Calculated properties

Q: What does optB88-vdW//rev-vdW-DF2 give for the dissociation of adsorbed CH into C and H adatoms on Rh(111) with 4.0 preadsorbed C atoms per nm² (1.01 nm² cell) (remark: the same calculation in rev-vdW-DF2 missed its lab check on clean surfaces' barriers)?
A: The forward activation barrier from the adsorbed reactant is 1.35 eV, the reverse Ea relative to isolated adsorbed products is 0.56 eV and the ΔEa,app (covered − clean), with gas-phase reference states is 0.54 eV.

Task: estimate the optB88-vdW//rev-vdW-DF2 result for CH₃OH(ads) → CH₃O(ads) + H(ads) on Mo(110) at a F precoverage of 10.7 nm⁻² (1.12 nm² cell) (remark: the same calculation in rev-vdW-DF2 missed its lab check on clean surfaces' barriers; the layer rearranges into a lower form than its reference; the layer has a lower arrangement that the search missed; the barrier may be too high, as the path starts above the reactants' lowest state; counts from the reactant's rearranged layer; the top may be too high, as its layer is in a higher form than the reactant's).
Answer: forward activation barrier from the adsorbed reactant 0.81 eV

Task: estimate the rev-vdW-DF2 result for CH₃C(CH₃)C(CH₃)CH₃* dissociation to CH₃C(CH₂)C(CH₃)CH₃* + H* at the (101̄1) surface of ruthenium (remark: this method missed its lab check).
Answer: forward activation barrier from the adsorbed reactant 0.23 eV and transition-state level on the energy profile, with the gas-phase reactant as zero -1.25 eV

Q: What does RPBE//rev-vdW-DF2 give for POF₃* dissociation to PF₃* + O* at the (111) surface of iridium (remark: the reactant is unbound in this method, so this means little)?
A: The forward activation barrier from the adsorbed reactant is 0.01 eV.